At the HSE06 level, a Mg(Zr)-N(O) pair in m-ZrO2 (charge +2, spin 1/2, on the O site with 3 Zr at a mean 2.09 Å, about C1 symmetry, nucleus: Zr with 7 O at 2.04 to 2.47 Å, 3.54 Å from the atom with the most spin) shows a ⁹¹Zr quadrupole coupling constant C_Q of -48.3 MHz, an asymmetry parameter of the electric-field-gradient (EFG) tensor of 0.34, a local spin population from Voronoi analysis of 0.004 electrons, a s-orbital spin population in the atom's PAW sphere of 0.001 electrons and a d-orbital spin population in the atom's PAW sphere of 0.002 electrons.
At the PBEsol on HSE06 geometries level, a Sr(Hf)-H(i) pair in HfZrO4 in #7 (polar orthorhombic phase, Hf and Zr in alternate (001) planes, charge 0, spin 1/2, about C1 symmetry, nucleus: Zr with 7 O at 2.02 to 2.31 Å, 2.1 Å from the atom with the most spin) (remark: this charge is never the stable one) shows a ⁹¹Zr quadrupole coupling constant C_Q of -19.4 MHz and a local spin population from Voronoi analysis of -0.008 electrons.